Crystal & Case & Theory & Remark & ⁷¹Ga quadrupole coupling constant (C_Q) [MHz] \\
\hline
amorphous InGaZnO4 of low density (5.24 g/cm³) & Ga atom (bonded to 4 O; 2.79 Å from the defect) at an O vacancy (charge +2; the missing O was bonded to 1 In, 1 Ga and 1 Zn; nearest metals In at 2.2 Å, Zn at 2.7 Å, Ga at 2.8 Å, Zn at 3.0 Å and Zn at 3.2 Å) & LAK on r²SCAN geometries & such values missed their lab check; a learned potential made the glass & 29.3 \\